Simulation summary

## an extra Ir atom in amorphous ZrO2, charge +1, mean over cells
PBEsol on r²SCAN geometries results
remark: not checked against measurements; a learned potential made the glass; a saddle is unconfirmed
diffusion barrier for 10 Å of travel starting at the global-minimum site: 3.08 eV

## an extra Al atom in borosilicate glass with four B to 15 Si, charge +1, mean over cells
PBEsol on r²SCAN geometries results
remark: not checked against measurements; the glass is a bond-switching model
diffusion barrier for 10 Å of travel starting at the global-minimum site: 2.22 eV

## interstitial Co atom in densified a-SiO₂, defect charge 0, ensemble average over cells
r²SCAN results
remark: not checked against measurements; the glass is a bond-switching model; an electronic state is unsure
diffusion barrier for 10 Å of travel starting at the global-minimum site: 1.76 eV

## an extra Co atom in amorphous Zr2Al2O7, charge +2, mean over cells
DD-PBE0 on r²SCAN geometries results
remark: not checked against measurements; a learned potential made the glass
diffusion barrier for 10 Å of travel starting at the global-minimum site: 2.64 eV

## amorphous MgSiO₃ with one added Ni atom, defect charge +1, ensemble average over cells
DD-PBE0 on r²SCAN geometries results
remark: not checked against measurements; a learned potential made the glass
diffusion barrier for 10 Å of travel starting at the global-minimum site: 1.80 eV

## additional tin atom in an amorphous Si-rich SiN:H matrix with 13 atomic percent hydrogen, defect charge 0, ensemble average over cells
r²SCAN+rVV10 on r²SCAN geometries results
remark: not checked against measurements; the glass is a bond-switching model; a lower path may be missing
diffusion barrier for 10 Å of travel starting at the global-minimum site: 4.76 eV

## single Sc impurity in hydrogenated a-SiC with 42% H, defect charge +1, ensemble average over cells
HSE06 on r²SCAN geometries results
remark: not checked against measurements; the glass is a bond-switching model; a lower path may be missing
diffusion barrier for 10 Å of travel starting at the global-minimum site: 3.11 eV

## an extra Ni atom in amorphous Al3O3N, charge 0, mean over cells
PBEsol on r²SCAN geometries results
remark: not checked against measurements; a learned potential made the glass; a lower path may be missing
diffusion barrier for 10 Å of travel starting at the global-minimum site: 2.15 eV

## amorphous TiSi₂O₆ with one added Mo atom, defect charge 0, ensemble average over cells
r²SCAN results
remark: not checked against measurements; a learned potential made the glass; charge or spin leaves the guest in some cells; an electronic state is unsure
diffusion barrier for 10 Å of travel starting at the global-minimum site: 2.74 eV

## one extra W atom in porous carbon-doped silicon oxide (SiCOH) with two methyl groups for each three Si, defect charge 0, ensemble average over cells
r²SCAN results
remark: not checked against measurements; the glass is a bond-switching model; a saddle is unconfirmed; a lower path may be missing; charge or spin leaves the guest in some cells; an electronic state is unsure
diffusion barrier for 10 Å of travel starting at the global-minimum site: 4.89 eV

## amorphous La₂Si₂O₇ with one added Zn atom, defect charge +2, ensemble average over cells
DD-PBE0 on r²SCAN geometries results
remark: not checked against measurements; a learned potential made the glass; a lower path may be missing
diffusion barrier for 10 Å of travel starting at the global-minimum site: 2.53 eV

## amorphous GeO₂ with one added Zn atom, defect charge +2, ensemble average over cells
PBEsol on r²SCAN geometries results
remark: not checked against measurements; a learned potential made the glass
diffusion barrier for 10 Å of travel starting at the global-minimum site: 1.19 eV

## amorphous HfAl₂O₅ with one added Ir atom, defect charge +1, ensemble average over cells
r²SCAN results
remark: not checked against measurements; a learned potential made the glass; may be too low, as a lower state was found; a lower path may be missing; an electronic state is unsure
diffusion barrier for 10 Å of travel starting at the global-minimum site: 4.10 eV

## an extra Ag atom in amorphous SiOₓ with x = 1.5, charge 0, mean over cells
r²SCAN results
remark: not checked against measurements; the glass is a bond-switching model; charge or spin leaves the guest in some cells
diffusion barrier for 10 Å of travel starting at the global-minimum site: 1.12 eV

## amorphous HfO₂ with one added K atom, defect charge +1, ensemble average over cells
r²SCAN+rVV10 on r²SCAN geometries results
remark: not checked against measurements; a learned potential made the glass; a lower path may be missing; may be too low, as a lower state was found
diffusion barrier for 10 Å of travel starting at the global-minimum site: 4.44 eV

## amorphous Ge₂As₃Se₅ with one added Mo atom, defect charge 0, ensemble average over cells
r²SCAN results
remark: not checked against measurements; a learned potential made the glass; charge or spin leaves the guest in some cells; the guest binds to a flaw of the glass in some cells; a lower path may be missing; a saddle is unconfirmed
diffusion barrier for 10 Å of travel starting at the global-minimum site: 2.40 eV

## an extra Ge atom in amorphous silicon oxycarbide with 9% C and no H, charge 0, mean over cells
r²SCAN+rVV10 on r²SCAN geometries results
remark: not checked against measurements; the glass is a bond-switching model
diffusion barrier for 10 Å of travel starting at the global-minimum site: 3.17 eV

## amorphous InGaZnO₄ with one added Ni atom, defect charge +3, ensemble average over cells
r²SCAN results
remark: not checked against measurements; a learned potential made the glass; an electronic state is unsure; charge or spin leaves the guest in some cells
diffusion barrier for 10 Å of travel starting at the global-minimum site: 2.90 eV

## one extra Ru atom in porous carbon-doped silicon oxide (SiCOH) with two methyl groups for each three Si, defect charge 0, ensemble average over cells
HSE06 on r²SCAN geometries results
remark: not checked against measurements; the glass is a bond-switching model; an electronic state is unsure; a saddle is unconfirmed; a lower path may be missing
diffusion barrier for 10 Å of travel starting at the global-minimum site: 2.14 eV

## amorphous In₂O₃ with one added Ag atom, defect charge +1, ensemble average over cells
PBEsol on r²SCAN geometries results
remark: not checked against measurements; a learned potential made the glass; a lower path may be missing
diffusion barrier for 10 Å of travel starting at the global-minimum site: 1.56 eV